DFT results

HSE gives ordered Ga₀.₇₅Al₀.₂₅As₀.₇₅Sb₀.₂₅ (R3m, No. 160) ((0001) biaxial strain, ε = +1.2%) a mean atomic volume of 25 Å3/atom.

r²SCANh gives CaTiGe₂O₇ (C2, No. 5) ((001) biaxial strain, ε = +1%) a calculated band gap of 4.6 eV.

r²SCAN gives PtCu5 (P2/m) a θ_D from elastic constants of 334.2 K.

r²SCAN gives UWB₄ (Cmmm, No. 65) ((001) biaxial strain, ε = +1%) (remark: doubtful) a magnetization M of 0.3 μB/atom.